Computed values

Task: estimate the HSE06 result for interstitial H in amorphous InGaZnO4 of low density (5.24 g/cm³) (mean over 4 sites with 1 Ga around the site) (remark: a learned potential made the glass; not checked against measurements; in r2SCAN it would probably ionise first at some sites; a larger cell would probably lower r2SCAN's barrier at some sites).
Answer: smallest single-jump barrier for metal-bonded H to form a hydroxyl group, charge state -1 1.30 eV

Task: estimate the DD-PBE0 result for an interstitial H2 molecule in amorphous In-Ga-Zn oxide (In:Ga:Zn = 3:1:2) (mean over sites beside voids) (remark: a learned potential made the glass; not checked against measurements).
Answer: minimum energy barrier for a single hop from H₂ to one H on a metal atom plus a hydroxyl, charge 0 0.57 eV and minimum activation energy for a single H₂ diffusion jump in the 0 charge state 0.95 eV

Task: estimate the DD-PBE0 result for a single H trapped at an O vacancy in amorphous In–Zn–O with an In:Zn cation ratio of 1:5 (mean across sites) (remark: a learned potential made the glass; not checked against measurements; in r2SCAN it would probably ionise first at some sites).
Answer: smallest single-jump barrier for metal-bonded H to form a hydroxyl group, charge state +1 1.35 eV

Task: estimate the HSE06 result for hydrogen interstitial (H_i) in a-In-Ga-Zn-O with In:Ga:Zn = 1:2:1 (mean across sites) (remark: a learned potential made the glass; not checked against measurements; in r2SCAN it would probably ionise first at some sites).
Answer: lowest barrier for a single H hop between metal atoms, charge state -1 0.87 eV

Task: estimate the HSE06 result for amorphous indium zinc oxide (In:Zn = 1:3 in atomic ratio) with interstitial hydrogen (3-site average, local environment 1 In + 1 Zn) (remark: a learned potential made the glass; not checked against measurements; in r2SCAN it would probably ionise first at some sites; a larger cell would probably lower r2SCAN's barrier at some sites).
Answer: lowest barrier for a single H hop between metal atoms, charge state -1 0.91 eV

Q: What does HSE06 (relaxed in HSE06) give for vacant O site in amorphous In₂O₃ (mean across sites) (remark: a learned potential made the glass; not checked against measurements)?
A: The lowest single-step vacancy migration energy, charge state +2 is 0.61 eV.

Task: estimate the HSE06 (relaxed in HSE06) result for a single H trapped at an O vacancy in amorphous In–Zn–O with an In:Zn cation ratio of 1:1 (mean across sites) (remark: a learned potential made the glass; not checked against measurements; in r2SCAN it would probably ionise first at some sites).
Answer: smallest single-jump barrier for metal-bonded H to form a hydroxyl group, charge state +1 1.23 eV

Task: estimate the HSE06 (relaxed in HSE06) result for a V_O filled by two H in amorphous In-Ga-Zn-O, In:Ga:Zn = 3:1:1 (mean across sites) (remark: a learned potential made the glass; not checked against measurements; a larger cell would probably lower r2SCAN's barrier at most sites).
Answer: lowest single-step barrier for H₂ formation from two metal-bound H atoms in charge state 0 1.18 eV

Q: What does DD-PBE0 give for a V_O filled by two H in amorphous In-Ga-Zn-O, In:Ga:Zn = 2:1:3 (mean across sites) (remark: a learned potential made the glass; not checked against measurements)?
A: The lowest barrier for a single H hop between metal atoms, charge state 0 is 0.65 eV.

Task: estimate the DD-PBE0 result for amorphous indium gallium oxide (In:Ga = 1:5 in atomic ratio) with interstitial hydrogen (mean across sites) (remark: a learned potential made the glass; not checked against measurements; in r2SCAN it would probably ionise first at some sites).
Answer: lowest barrier for a single H hop between metal atoms, charge state -1 0.83 eV